Formula & Symmetry & Theory & ΔH$_{f}$ [eV/atom] \\
\hline
Cd9(OH)2I2Cl4F10 & P-3m1 & HSE06+D3 & -1.7 \\